Computed values

r²SCAN run on tetragonal Co1 Fe1 Ni3(100) surface [I4mm, No. 107], film thickness 7.4 Å finished: WF = 4.21 eV
r²SCAN run on orthorhombic O8 Ti3 W1 [Pmm2, No. 25], neutral missing oxygen atom (site 4 of 6), calculated in a cell of 24 atoms (remark: doubtful: the average over energy may be far from the value at the Fermi level itself, and can even change the other way) finished: average DOS within approximately ±0.4 eV of the Fermi level = 0.319 states/eV per atom
PBEsol+D3 run on orthorhombic O7 Se1 Te2 [Pmn21, No. 31], nanosheet, 2 layers thick finished: VBM depth below vacuum = 7.72 eV
MACE-MPA-0 (machine-learned potential) run on orthorhombic Ag3 Hf2 Pt2 Sc1 [Amm2, No. 38] finished: volume per atom = 19.3 Å³/atom
r²SCAN run on hexagonal B1 Ca1 Pd1 Pt3 [P6/mmm, No. 191], neutral platinum-on-palladium antisite defect, 36-atom supercell, referenced to the pure elements finished: ΔE_f = -0.05 eV
GGA-PBEsol run on CaCuPtO4 [Imma], F substituting for O (4-fold site), 1 in 16 finished: total spin moment per cell = 3.001 Bohr magnetons, maximum local spin moment = 0.464 Bohr magnetons
HSE run on Co3Pt5 [P4/mmm], Pd substituting for Pt (site 3 of 3), 20% Pd finished: average DOS within approximately ±0.4 eV of the Fermi level = 0.357 states/eV per atom, spin polarization around the Fermi energy = -23.97 %, total spin moment per cell = 8.2 Bohr magnetons, maximum local spin moment = 2.483 Bohr magnetons
r²SCAN run on hexagonal Ni1 Si1 Ta1(10-10) surface [P-62m, No. 189], film thickness 10.6 Å finished: average DOS within approximately ±0.2 eV of the Fermi level = 0.679 states/eV per atom
r2SCAN+rVV10 run on tetragonal Cu3 Ni1(110) surface [P4/mmm, No. 123], film thickness 3.5 Å finished: net magnetization = 0.16 μ_B/atom
HSE06+D3 run on triclinic Br1 C1 Cl1 Y2 [P1, No. 1] finished: volume per atom = 23.1 Å³/atom
r2SCAN+D3(BJ) run on tetragonal As1 S1 Sc1 [P4/nmm, No. 129], neutral missing sulfur atom, calculated in a cell of 48 atoms (remark: doubtful: the moment doesn't fit the electron count, so bands are partly filled on this k-mesh) finished: total spin moment per cell = 0.919 Bohr magnetons, maximum local spin moment = 0.078 Bohr magnetons
PBEsol+DMFT run on Co3Ga2Al2 [R-3m] finished: theoretical band gap = 0.00 eV